{"formula": "BaRh6Ga12", "sg": "R-3m", "xc": "r2SCAN", "Ba 5d partial density of states at the Fermi level per eV per Ba atom": 0.23, "Rh 4d partial density of states at the Fermi level per eV per Rh atom": 0.24, "Ga 4s partial density of states at the Fermi level per eV per Ga atom": 0.035, "Ga 4p partial density of states at the Fermi level per eV per Ga atom": 0.21}
{"formula": "Mn3InSb5 (manganese indium antimonide)", "sg": "P6/mmm, #191", "xc": "r2SCAN", "Mn 3d partial density of states at the Fermi level per eV per Mn atom": 0.57, "In 5s partial density of states at the Fermi level per eV per In atom": 0.026, "In 5p partial density of states at the Fermi level per eV per In atom": 0.31, "Sb 5s partial density of states at the Fermi level per eV per Sb atom": 0.029, "Sb 5p partial density of states at the Fermi level per eV per Sb atom": 0.37}